Computed values

Q: What does r²SCAN give for the 11 O atoms (those within 4 Å of the defect) at an O vacancy (charge 0; the missing O was bonded to 1 In and 2 Ga; nearest metals In at 1.5 Å, Ga at 1.7 Å, Ga at 2.8 Å, Zn at 3.2 Å and Zn at 3.3 Å) in amorphous oxide with a metal composition of In:Ga:Zn = 2:1:1 (remark: not checked against measurements; a learned potential made the glass)?
A: The mean initial-state O 1s binding-energy shift (relative to the same atoms without the defect) is 0.02 eV.

Task: estimate the HSE06 result for Si on Hf's site next to interstitial O in monoclinic HfO2 in P21/c (charge -1, spin 1/2, about C1 symmetry, nucleus: O with 1 O at 1.98 Å and 3 Hf at 2.14 to 2.16 Å, with the most spin) (remark: this charge is never the stable one).
Answer: principal ¹⁷O hyperfine value (smallest in size) 13.6 MHz, principal ¹⁷O hyperfine value (middle in size) 14.4 MHz, principal ¹⁷O hyperfine value (largest in size) -219 MHz and core-polarization part of the isotropic ¹⁷O hyperfine coupling 66.9 MHz